DFT results

DFT (r2SCAN) gives Rb3CuO3 [P-1] a Vzz at the Cu nucleus of -7.95 ×10²¹ V/m², a quadrupole asymmetry parameter for copper of 0.13, a magnitude of the Cu quadrupole coupling constant of 42.3 MHz and a highest NQR transition frequency for Cu of 21.2 MHz. DFT (r2SCAN) predicts that SrAg5Ga7 [Imm2] has a Vzz at the Sr nucleus of -1.22 ×10²¹ V/m², a quadrupole asymmetry parameter for strontium of 0.64, a magnitude of the Sr quadrupole coupling constant of 8.99 MHz and a highest NQR transition frequency for Sr of 1.45 MHz. r2SCAN+rVV10 gives the lead magnesium tin chloride Pb2MgSnCl8 [P2/m, No. 10] a Vzz at the Sn nucleus of 4.36 ×10²¹ V/m² and a quadrupole asymmetry parameter for tin of 0.29. r2SCAN+rVV10 predicts that the strontium lanthanum silver telluride SrLaAgTe3 [P2_1/m, No. 11] has a Vzz at the La nucleus of -2.13 ×10²¹ V/m², a quadrupole asymmetry parameter for lanthanum of 0.25, a magnitude of the La quadrupole coupling constant of 10.6 MHz and a highest NQR transition frequency for La of 2.26 MHz. r2SCAN+rVV10 gives the barium chromium titanium selenide Ba2CrTiSe6 [P-3m1, No. 164] a Vzz at the Se nucleus of 7.94 ×10²¹ V/m² and a quadrupole asymmetry parameter for selenium of 0.55. r2SCAN+rVV10 gives C9H16N2O7S [P2_1, No. 4] a Vzz at the S nucleus of -1.06 ×10²¹ V/m², a quadrupole asymmetry parameter for sulfur of 0.78, a magnitude of the S quadrupole coupling constant of 1.78 MHz and a highest NQR transition frequency for S of 0.974 MHz. DFT (r2SCAN) gives Mg2AgZnGa intermetallic [P2_1/m, No. 11] a Vzz at the Ga nucleus of -3.74 ×10²¹ V/m², a quadrupole asymmetry parameter for gallium of 0.37, a magnitude of the Ga quadrupole coupling constant of 15.5 MHz and a highest NQR transition frequency for Ga of 7.90 MHz. DFT (r2SCAN) predicts that Ti6CoZn intermetallic [I4/mmm, No. 139] has a Vzz at the Co nucleus of -1.72 ×10²¹ V/m², a quadrupole asymmetry parameter for cobalt of 0.02, a magnitude of the Co quadrupole coupling constant of 17.5 MHz, a highest NQR transition frequency for Co of 3.74 MHz, a Vzz at the Zn nucleus of -1.25 ×10²¹ V/m² and a quadrupole asymmetry parameter for zinc of 0.02.